crystal  symmetry  functional  volume [Å3/atom]
Sr2HfGeO6  Fm-3m, cubic  MACE-MPA-0 (machine-learned potential)  12.6
MoO2-type TcO2  -  DFT-PBEsol  10.4